When InAl2N3 in Cm (+2% biaxial strain in the (010) plane) is calculated with PBE0@PBE, the calculated Eg^dir is 3.142 eV.